Simulation summary

bare a-InGaZnO4, surface O atom (bonded to 2 Ga; 0.4 Å below the surface's top heavy atom) by r2SCAN on r2SCAN+rVV10 geometries (remark: one small patch, and a learned potential made the glass) -> atoms-in-molecules (AIM) charge on O in the ground state -1.19 e, Bader atomic charge q(O) in the core-hole final state, hole charge counted -0.71 e